DFT results

Within r2SCAN, N substituting for O near the a-Al<sub>2</sub>O<sub>3</sub>/a-InGa<sub>3</sub>Zn<sub>2</sub>O<sub>8</sub> interface (0.2 Å into the amorphous InGa3Zn2O8 from interface 1) (remark: one site in one model; the glass itself may hold the carrier; a nearby site is lower; a lower state of another sort isn't counted; includes a wider rearrangement of the stack; an unsure charge correction; the same calculation in HSE06 missed its lab check) is found to have a +5/+4 CTL referenced to the VBM of amorphous InGa<sub>3</sub>Zn<sub>2</sub>O<sub>8</sub> of 0.02 eV and a +4/+3 CTL referenced to the VBM of amorphous InGa<sub>3</sub>Zn<sub>2</sub>O<sub>8</sub> of 0.72 eV.